Calculated properties

Compound  Space group  Method  Result  experiment
CsGdSnS4  P21  r2SCAN+rVV10  volume 29 Å³/atom  -
Cs2CO3  P6_3/mmc  r2SCAN meta-GGA  theoretical density 4.19 g/cc; E_hull (compound itself excluded from the hull) 14 meV atom⁻¹; energy of cohesion 4.78 eV/atom  Cs2CO3 (monoclinic, P21/c): density = 4.24 g/cm³ (298 K)
Li2ZnGeO4  I-4  HSE06 hybrid DFT  volume 11 Å³/atom  -
Au3TaS4  R3  r2SCAN+rVV10  volume 23 Å³/atom  -
YFe4Co4Ni4  I4/mmm  r2SCAN meta-GGA  net spin moment 1.6 μB/atom  -
CsMnBr2Cl2  R-3  r2SCAN meta-GGA  volume 34 Å³/atom  -
BaInO2Cl  P6_3/mmc  r2SCAN meta-GGA  formation energy per atom -2.0 eV/atom  -
Ag5Pb2O6  P-31m  r2SCAN meta-GGA  relative contribution of oxygen p orbitals to the density of states at the Fermi energy 45 %  -
Cs2HfP2  Ibam  r2SCAN+rVV10  formation energy per atom -0.9 eV/atom  -
LuSF  P4/nmm  r2SCAN meta-GGA  net spin moment 0.0 μB/atom  -
CdI2  R-3m  r2SCAN with spin-orbit coupling  spin splitting at the top of the valence band with the r2SCAN meta-GGA 0.000 meV; valence-band-edge Rashba constant calculated with r²SCAN 0.00 eV Å; r²SCAN spin-splitting energy ΔE at the CBM 0.000 meV; Rashba parameter at the conduction band minimum (r2SCAN) 0.00 eV Å; valence-band-edge valley splitting calculated with r²SCAN 0.000 meV  -
BaAgZnSb2  P4/nmm  r2SCAN meta-GGA  G 8 GPa; modulus of elasticity in tension 24 GPa  -
K2TiBrCl5  I4mm  HSE06 hybrid DFT  calculated smallest direct band-gap energy Eg,dir 3.00 eV  -
brucite Mg(OH)2  P-3m1  r2SCAN+rVV10  theoretical density 2.47 g/cc; E_hull (compound itself excluded from the hull) -21 meV atom⁻¹; energy of cohesion 4.35 eV/atom  density = 2.37 g/cm³ (brucite, 298 K), cohesive energy = 2005.9 kJ/mol (enthalpy of atomisation at 298 K)
Ba2Fe3O6Te  I4/mmm  r2SCAN meta-GGA  formation energy per atom -2.1 eV/atom  -
In2Se2S  I41md  HSEsol  calculated smallest direct band-gap energy Eg,dir 2.30 eV; theoretical density 4.23 g/cc; E_hull (compound itself excluded from the hull) 51 meV atom⁻¹  -